First-principles data

DFT (r2SCAN) gives Ta5Co8 (R-3m) a volume of 13 Å³ per atom.

DFT (r2SCAN) predicts that rhombohedral Hf2Nb3Ti2 (R-3m) has a resistivity times mean free path along worst axis of 16.4 ×10⁻¹⁶ Ω m².

DFT (r2SCAN) gives trigonal Mg6Pt2Rh (P-3m1) a states at the Fermi level of 0.42 per eV per atom.

r2SCAN shifted to the HSE06 gap gives Cs2NaAg3F12 (R-3) a refractive index at 589 nm (across c) of 1.64 and a refractive index at 589 nm (along c) of 1.77.

r2SCAN+U predicts that triclinic Na2NiO8Se2 (P-1) has a hole mass (at 21° from [01−1]) of 4.8 m_e, a hole mass (at 12° from [101]) of 10 m_e and a hole mass (at 22° from [1−1−1]) of 19 m_e.

DFT (r2SCAN) gives triclinic O9Re2Sm3 (P-1) a bulk modulus of 151 GPa.

DFT (r2SCAN) predicts that tetragonal Au2MgY (P4/mmm) has a computed band gap of 0.0 eV.

DFT (r2SCAN) predicts that Sc8O3N5 (R-3m) has a permittivity at 633 nm (ε1) of -2.1 and a permittivity at 633 nm (ε2) of 1.0.

DFT (r2SCAN) gives hexagonal AgCa2Mg3 (P63/mmc) a states at the Fermi level per eV per atom of its element (Ca 3d) of 0.80 and a states at the Fermi level per eV per atom of its element (Ag 4d) of 0.028.

r2SCAN+rVV10 predicts that monoclinic Br8Ce2Pu (C2/m) has a formation energy of -2.1 eV per atom.

r2SCAN+rVV10 gives orthorhombic AlSe5SnSr2 (Cmc21) an electrons per atom (filled shells, Al 3p) of 1.7, an electrons per atom (filled shells, Sn 5s) of 1.6, a band centre from the Fermi level (filled shells, Sn 5s) of -6.36 eV, an electrons per atom (filled shells, Sn 5p) of 1.9, an electrons per atom (filled shells, Se 4p) of 4.9 and a band centre from the Fermi level (filled shells, Se 4p) of -2.78 eV.

DFT (r2SCAN) gives tetragonal IrRh3Sn4Sr2 (P-4m2) a mean Bader basin volume (Sr) of 18.7 Å³, a mean Bader basin volume (Rh) of 23.8 Å³, a mean Bader basin volume (Ir) of 25.5 Å³ and a mean Bader basin volume (Sn) of 21.8 Å³.

DFT (r2SCAN) predicts that KAm(NH2)4 (C2/c) has a magnetic moment of 0.4 μB per atom.

DFT (r2SCAN) gives orthorhombic AgAuLa3 (Cmcm) a states at the Fermi level of 0.88 per eV per atom.

DFT (r2SCAN) predicts that Zr3Co2Zn (P4/mmm) has a plasma frequency of 2.59 eV, a rms Fermi velocity of 3.41 ×10⁵ m/s, a resistivity times mean free path of 27.2 ×10⁻¹⁶ Ω m², a lowest plasma frequency of 1.46 eV, a highest plasma frequency of 3.00 eV and a resistivity times mean free path along best axis of 20.7 ×10⁻¹⁶ Ω m².

r2SCAN+rVV10 gives cubic Ba2ScSe6Zr (Fm-3m) a colour CIELAB (L*) of 61, a colour CIELAB (a*) of 2, a colour CIELAB (b*) of -8 and a colour CIELAB (C*) of 8.